Formula; Space group; Case; Theory; Remark; Fermi contact hyperfine constant of ⁷⁵As [MHz]; Axial component T of the As-75 hyperfine tensor (A∥ = a_iso + 2T) [MHz]
zincblende gallium(III) arsenide; No. 216; H_i–B_Ga pair, charge 0, spin 1/2, about C3v symmetry, nucleus: As with 4 Ga at 2.44 to 2.46 Å, 3.74 Å from the atom with the most spin, mean of 3 alike; DFT-HSE06; "the isotropic part lacks core polarization; in a test radical the isotropic part was over 25% off the all-electron value"; 50.5; 9.23